| compound | space group | case | theory | remark | calculated E_gap [eV] |
|---|---|---|---|---|---|
| TiTaAl₆ | P4/mmm, tetragonal | - | HSE06 | - | 0.00 |
| GaAlPSb | Pmm2, orthorhombic | - | r2SCAN | - | 0.59 |
| ZnZr₃ | Pmmn, orthorhombic | - | HSE06 | - | 0.00 |
| SrCa₃Ag₆Ga₂ | R3m, rhombohedral | - | HSE06 | - | 0.00 |
| NbTeS | P2/m, monoclinic | - | HSEsol | - | 0.00 |
| K₂Li₂SeS | Imma, orthorhombic | - | HSE06@PBE | - | 3.88 |
| VAsP | C2/m | - | r2SCAN0 | doubtful | 0.40 |
| HfAs₂O₆F₂ | P-3m1, trigonal | in the HfP₂O₆F₂ lattice | r2SCAN+rVV10 | - | 4.86 |
| ordered Mg₀.₄Cd₀.₆S | Cm, monoclinic | - | HSE06 | - | 2.93 |
| HfTa₃CN₃ | P3m1, trigonal | - | HSE06 | - | 0.00 |
| MgScAgNi | F-43m, cubic | - | HISS | - | 0.00 |
| Ca2GaSn | P4/mmm | - | PBEsol | - | 0.00 |
| Na₂SnTeO₆ | R-3, rhombohedral | - | TASK | - | 2.44 |
| Al₄AsS₃ | I4/mmm, tetragonal | - | TM | - | 0.00 |
| Ti₆AgSn₂ | P-62m, hexagonal | - | r2SCAN | - | 0.00 |
| LaPtSb | P6₃mc, hexagonal | - | HSE06 | - | 0.00 |